First-principles data

Compound; Symmetry; Case; Functional; Result
Eu3NbO6; P21/c; 151Eu Mössbauer spectrum; r²SCAN; average isomer shift relative to EuF3 -7.4 mm/s
YRhBi; P-62m; -; r²SCAN; "wavelength of the dip in reflectivity 560 nm; dip reflectivity R_dip 43 %"
La2ONAt; #12; -; r2SCAN + spin-orbit coupling; "spin splitting ΔE_VB 0.00 meV; valence-band linear Rashba/Dresselhaus spin-splitting coefficient 0.00 eV Å; conduction band spin-splitting energy 0.00 meV; spin-splitting parameter α of the conduction band 0.00 eV Å"
Sc3Ni6Zn2; #229; -; r²SCAN; "ε″ (interband, 0.5 eV) 50; ε″ (interband, 0.75 eV) 41; ε″ (interband, 1 eV) 47; ε″ (interband, 1.25 eV) 36; ε″ (interband, 1.5 eV) 33; ε″ (interband, 2 eV) 31"
Ni2RuAl3; #123; -; r²SCAN; "C_abs/V of a small sphere in water (400–700 nm) 23 μm²/μm³; C_abs/V of a small sphere in water (700–1350 nm) 6.7 μm²/μm³"
BiCrTeO6; #163; -; r2SCAN+U; "number of 5s electrons per tellurium atom in filled states 0.7; normalized first moment of the occupied Te 5s projected density of states about the VBM -10.08 eV; number of 5p electrons per tellurium atom in filled states 1.2; normalized first moment of the occupied Te 5p projected density of states about the VBM -6.14 eV; number of 2p electrons per oxygen atom in filled states 5.0; normalized first moment of the occupied O 2p projected density of states about the VBM -3.40 eV"
LuSeAt; #59; -; r2SCAN+rVV10 shifted to the HSE06 gap; "refractive index in the long-wavelength limit 2.38; high-frequency dielectric constant ε_∞ 5.69; index of refraction n for 589 nm light 2.55; static electronic birefringence 0.115; birefringence at a wavelength of 589 nm 0.165; direct absorption edge (α = 1 μm⁻¹) 3.32 eV"
PdTeI; #131; -; HSE06; calculated E_gap 0.00 eV